ZrMn2Fe6 in I41/amd, tetragonal
functional: DFT-r2SCAN
calculated density: 7.29 g cm⁻³
energy relative to competing phases: 77 meV/atom
atomisation energy per atom: 4.46 eV per atom
DOS at the Fermi level: 0.99 per eV per atom

LiP in P21/c
functional: DD-RSH-CAM
calculated DD-RSH-CAM direct–fundamental gap difference Eg,dir − Eg: 0.32 eV

In2SeS in P3m1
functional: DFT-HSE06
calculated Eg^dir: 1.88 eV

Li5NbP3 in Imm2, orthorhombic
functional: DFT-r2SCAN
calculated density: 2.37 g cm⁻³
energy relative to competing phases: 79 meV/atom
atomisation energy per atom: 3.49 eV per atom
DOS at the Fermi level: 0.08 per eV per atom

WNF in I41/a, tetragonal
functional: DFT-r2SCAN
formation enthalpy: -1.31 eV per atom

Cu8In6RhSnO16 in R-3m, temperature: 300
functional: PET-OMAD, anharmonic (SCPH), on a structure that the potential relaxed and DFT didn't
static frequency of the softest supercell mode at 300 K from SCPH with an MLIP: 21 cm-1
lowest static phonon frequency among unit-cell-doubling modes at 300 K from SCPH using a machine-learning interatomic potential: 21 cm-1
anharmonicity score σ^A with quantum zero-point fluctuations at 300 K from SCPH using an MLIP: 0.26
vibrational free energy F_vib at T = 300 K (SCPH, ML potential): 17.7 meV/atom
dynamical stabilization temperature (SCPH, machine-learned potential): 0.0 K
anharmonicity measure σ^A at 300 K without zero-point motion (SCPH, machine-learned potential): 0.24

RhOSe in P-1, triclinic
functional: r2SCAN+rVV10
formation enthalpy: -0.66 eV per atom

V2InSn3 in Cmmm, orthorhombic
functional: DFT-r2SCAN
largest atom-resolved magnetic moment: 2.11 μB
μ0M: 0.00 T
absolute spin polarisation at the Fermi level: 0.00 %
magnetic energy difference ΔE = E_other − EFM (lowest-energy other order): -247.4 meV per magnetic atom